Computed values

hybrid DFT (HSE06) run on rhombohedral BiLiS2 in R-3m, No. 166 finished: theoretical band gap = 1.99 eV
r²SCAN+rVV10 run on orthorhombic BaS3V in Cmcm, No. 63 (remark: the magnetic order is undecided) finished: net moment = 0.00 μB per atom
rev-vdW-DF2 run on SnSiSe3 in Ibam finished: energy of formation = -0.37 eV per atom
DFT (r2SCAN) run on BaMn3S4 in Cmc21 finished: energy of formation = -1.41 eV per atom
r²SCAN+U run on orthorhombic Mg5O8V3 in Amm2, No. 38 finished: bulk modulus = 174 GPa
DFT (r2SCAN) run on tetragonal FeIrMn2 in P4/mmm, No. 123 (remark: the magnetic order is undecided) finished: largest atomic moment = 3.67 μB, magnetisation = 0.57 T, size of the spin polarisation at Fermi level = 64 %, lead of parallel spins over the best other order = -203 meV per magnetic atom
PBEsol+DMFT at 600 K run on rock-salt CoO in Fm-3m, double counting: following, kelvin: 600 finished: magnetic ions' share of the states at the poorer edge of that gap = 0.00 %
DFT (r2SCAN) run on monoclinic CsCuFe2SSe3 in Pc, No. 7 finished: shear modulus = 12 GPa, Young's modulus = 31 GPa
DFT (r2SCAN) run on monoclinic AgIn2Y2 in Cm, No. 8 finished: density = 6.70 g/cm³, energy above competing phases = 12 meV/atom, cohesive energy = 3.73 eV/atom, states at Fermi level = 0.48 per eV per atom
DFT (r2SCAN) run on Ra3Fe2ZrTi2Ge2N6 in P4/nmm finished: theoretical band gap = 0.00 eV
r²SCAN+rVV10 run on triclinic F8H2Mo in P1, No. 1 finished: shear modulus = 6 GPa, Young's modulus = 15 GPa
r²SCAN+rVV10 run on trigonal SbSiTe4 in P-3, No. 147 finished: energy of formation = -0.06 eV per atom
DFT (r2SCAN) run on Cu4TaO4 in C2221 finished: density = 7.24 g/cm³, energy above competing phases = 62 meV/atom, cohesive energy = 5.27 eV/atom
r²SCAN+rVV10 run on trigonal AsC3Sb5 in P-3, No. 147 finished: energy above competing phases = 15 meV/atom
DFT (r2SCAN) run on rhombohedral CuMgMo2N3 in R-3m, No. 166 finished: density = 7.40 g/cm³, energy above competing phases = 186 meV/atom, cohesive energy = 5.04 eV/atom, states at Fermi level = 0.09 per eV per atom
DFT (r2SCAN) run on tetragonal GaIr2Mn5 in P-4m2, No. 115 finished: magnetisation μ0M in r2SCAN = 0.44 T, self-consistent anisotropy field in r2SCAN = 49.1 T, self-consistent bound on the energy product in r2SCAN = 38 kJ/m³, self-consistent magnetic hardness κ in r2SCAN = 7.47